Computed values

Crystal, Symmetry, System, Method, Remark, Strain normal to the (001) plane [%]
Ca2Mn2N, "P4/mmm, No. 123", -0.5% biaxial strain parallel to (001), GGA-PBE, -, 0.186
ordered Hf0.5Ti0.5O2, "I-4m2, No. 119", -2.4% biaxial strain parallel to (001), GGA-PBEsol, -, 3.494
Cu4CdZnSn2S8, "P-42m, No. 111", +1% biaxial strain parallel to (001), GGA-PBEsol, -, -1.323
ordered CdS0.2Se0.8, "R3m, No. 160", +2% biaxial strain parallel to (001), GGA-PBEsol, -, -1.776
Co3Pt2Cu3, "P4mm, No. 99", -2% biaxial strain parallel to (001), GGA-PBEsol, -, 2.521
CaPd2As2, I4/mmm, -1.5% biaxial strain in the (001) plane, r²SCAN, -, 1.638
L10 NiFe, -, -4.5% biaxial strain parallel to (001), GGA-PBEsol, -, 4.365
RuCoNi2Si8, "P4mm, No. 99", +0.5% biaxial strain parallel to (001), GGA-PBE, -, -0.610
Nb3V2N5, "I4/mmm, No. 139", -0.5% biaxial strain parallel to (001), GGA-PBEsol, -, 0.364
beta-strontium disilicide, "I41/amd, No. 141", +1.5% biaxial strain parallel to (001), GGA-PBEsol, -, -0.540
Ba2ZrTe4, "I4/mmm, No. 139", -0.8% biaxial strain parallel to (001), GGA-PBEsol, -, 0.513
TiMoAl6, P4/mmm, -3.6% biaxial strain in the (001) plane, GGA-PBEsol, -, 1.524
CoNiSi4, "P4/mmm, No. 123", +2% biaxial strain parallel to (001), GGA-PBEsol, -, -2.217
Zr3HfO8, P-4m2, +2.25% biaxial strain in the (001) plane, GGA-PBEsol, -, -0.843
ZnIn2Te4, I-4, -0.5% biaxial strain in the (001) plane, LDA, -, 0.498
AuBr, P42/ncm, -2.4% biaxial strain in the (001) plane, PBE+D3(BJ), -, 3.043
CuAu-ordered Ga2AsP, P-4m2, +1% biaxial strain in the (001) plane, GGA-PBE, -, -0.832
TiMo3Co8, "P-4m2, No. 115", -1% biaxial strain parallel to (001), GGA-PBEsol, -, 0.935
Pb3SnTi2O9, "P4mm, No. 99", -0.5% biaxial strain parallel to (001), GGA-PBEsol, -, 1.421
HfO2, P42/nmc, -1% biaxial strain in the (001) plane, GGA-PBE, -, 0.447
KCdSb, P4/nmm, +1% biaxial strain in the (001) plane, GGA-PBEsol, -, -0.781
BaPbHf2O6, "P4/mmm, No. 123", +0.8% biaxial strain parallel to (001), GGA-PBEsol, -, -0.396
Sr2HfTiO6, "I4/m, No. 87", -1.5% biaxial strain parallel to (001), GGA-PBEsol, -, 0.979
Mn3Co, "P4/mmm, No. 123", +2% biaxial strain parallel to (001), GGA-PBE, doubtful, -1.639
CoPt2NiAl4, "I4mm, No. 107", +2% biaxial strain parallel to (001), GGA-PBEsol, -, -3.292
AgBiGe2P4, I-4, +1% biaxial strain in the (001) plane, GGA-PBE, -, -1.695
ZrCuInBi, "P4/nmm, No. 129", +1% biaxial strain parallel to (001), GGA-PBE, doubtful, -1.073
PbSn4S5, "I4/mmm, No. 139", +0.8% biaxial strain parallel to (001), GGA-PBEsol, -, -0.163
PdAgCu2, "P4/mmm, No. 123", +1.5% biaxial strain parallel to (001), GGA-PBEsol, -, -2.528
CsSnBrI2 perovskite, "P4/mmm, No. 123", +1.5% biaxial strain parallel to (001), r²SCAN, -, -0.425
Mn3S2Se, "I-4m2, No. 119", -2.4% biaxial strain parallel to (001), GGA-PBE, not the ground state, 3.277
NbO2 (niobium dioxide), "I41/a, No. 88", -1.5% biaxial strain parallel to (001), GGA-PBEsol, -, 1.290